Computed values

At the HSE level, rhombohedral AlRhF6 in R32, No. 155 shows a theoretical energy band gap of 3.86 eV.
At the HSE level, AlThTaO6 in P212121 shows a theoretical energy band gap of 5.32 eV.